When randomly placed W atoms on Ta sites in Ta [Im-3m] (25.0 per 100 lattice sites) is calculated with DFT-PBEsol, the shortest distance from W to the nearest W is 2.71 Å, the shortest distance from W to the nearest Ta is 2.73 Å and the shortest distance from Ta to the nearest Ta is 2.76 Å.